According to vdW-DF, Sc4SSe3Te2 in R3m (remark: doubtful: it includes the strain energy of another functional's geometry) has an E_form of -1.63 eV/atom. According to r2SCAN+SOC, tetragonal Sn₅SSe₃Te in No. 107 has an E_form of -0.35 eV/atom. At the SevenNet-l3i5 (machine-learned potential) level, tetragonal HfCuGe in No. 129 shows an E_form of -0.51 eV/atom. According to SevenNet-0 (machine-learned potential), orthorhombic NbWPt₂ in No. 47 has an E_form of -0.46 eV/atom. According to r2SCAN+SOC, tetragonal Ag₂ZnF₄ in No. 82 has an E_form of -1.60 eV/atom. At the PET-MAD-S 1.6 (machine-learned potential) level, monoclinic Cu₂In₂STe₃ in No. 5 shows an E_form of -0.42 eV/atom. At the r2SCAN level, cubic Au₄In₇Cu in No. 215 shows an E_form of -0.22 eV/atom. According to MACE-MPA-0 (machine-learned potential), tetragonal TaAg₂Al₃ in No. 99 has an E_form of -0.03 eV/atom. According to LDA, orthorhombic HfGe₃Zr₄N₂ in No. 69 (remark: doubtful: it includes the strain energy of another functional's geometry) has an E_form of -0.61 eV/atom. At the r2SCAN level, trigonal Al₂Ga₂N₃As in No. 156 shows an E_form of -0.59 eV/atom. At the WC level, Sr8N4Se in F-43m (remark: doubtful: it includes the strain energy of another functional's geometry) shows an E_form of -1.01 eV/atom. At the SCAN level, monoclinic Li₂Al₂Se₃Te in No. 5 (remark: doubtful: it includes the strain energy of another functional's geometry) shows an E_form of -1.14 eV/atom. According to PBEsol, tetragonal Tl₂YbCl₄ in No. 139 has an E_form of -1.53 eV/atom. According to PBEsol, trigonal MgGeN₂ in No. 156 has an E_form of -0.49 eV/atom. According to PBEsol, rhombohedral Sc₂SeTe in No. 166 has an E_form of -1.45 eV/atom. According to HSE06, Hf2InC MAX phase in P63/mmc has an E_form of -0.83 eV/atom.